We ran DFT-PBEsol on the Bi2SrZn(1 1 2) surface (#139) and found that its surface energy σ is 0.58 J/m².
We ran DFT-r2SCAN on the (20-21) surface of Zr2RuAl3 (P63/mmc) and found that its surface energy σ is 1.88 J/m².